Calculated properties

| crystal | space group | system | theory | remark | result |
|---|---|---|---|---|---|
| ZnO (zinc oxide) | - | H interstitial adjacent to a Na atom occupying a Zn lattice site, charge 0, atom: Na with 4 O at 2.18 to 2.27 Å, part of the defect | HSE06 ΔSCF on r2SCAN geometries | such values missed their lab check, which had only other elements | Na 1s core-level shift with respect to Na_Zn in the -1 charge state 1.18 eV |
| α-quartz SiO2 | P3221 | Zr on Si's site next to interstitial Na, charge +1, atom: Na with 6 O at 2.19 to 2.56 Å and 2 Si at 2.82 to 2.84 Å, part of the defect | r2SCAN ΔSCF | such values missed their lab check, which had only other elements | Na 1s binding energy minus that of interstitial sodium in charge state +1 -0.18 eV; initial-state term of ΔE_B(Na 1s) (reference: interstitial Na, defect charge +1) -0.15 eV; final-state screening term in ΔE_B(Na 1s) relative to Na_i(q = +1) -0.03 eV |
| Si (silicon) | - | Na interstitial adjacent to In on a lattice site, charge 0, atom: Na with 9 Si at 2.54 to 2.81 Å and 1 In at 2.59 Å, part of the defect | r2SCAN ΔSCF | such values missed their lab check, which had only other elements; one k-point can split like atoms by about 0.3 eV | Na 1s binding energy minus that of interstitial sodium in charge state +1 -0.46 eV; initial-state term of ΔE_B(Na 1s) (reference: interstitial Na, defect charge +1) -0.48 eV; final-state screening term in ΔE_B(Na 1s) relative to Na_i(q = +1) 0.02 eV |